Calculations on monoclinic CrIn2N3Y6 (No. 12) with DFT-PBEsol yield a theoretical density of 5.891 g cm⁻³, an average nearest-neighbour interatomic distance of 2.600 Å, a cell length a of 5.980 Å, a unit-cell edge length b of 10.36 Å, a unit-cell edge length c of 8.051 Å and a β (conventional cell) of 104.4 degrees.